First-principles data

PW91 gives RuAuGe2 [Pmn21] a density of states within about 0.2 eV of the Fermi level of 0.329 states/eV per atom.
PBEsol gives an InTiAs2(11-20) slab [P3m1, No. 156] (4.2 Å film) a density of states within about 0.2 eV of the Fermi level of 0.752 states/eV per atom.
PBE predicts that a rutile MoO2(1 0 0) slab [P42/mnm, No. 136] (9.3 Å film) (remark: doubtful: the run may have ended in a false, metastable or unconverged electronic or spin state) has a density of states within about 0.2 eV of the Fermi level of 0.791 states/eV per atom, a spin polarisation near the Fermi level of 13.94 % and a largest spin moment on one atom of 1.101 μB.
PBEsol gives a PtNiGe2(1 0 0) slab [Pmn21, No. 31] (5.4 Å film) a density of states within about 0.2 eV of the Fermi level of 0.541 states/eV per atom.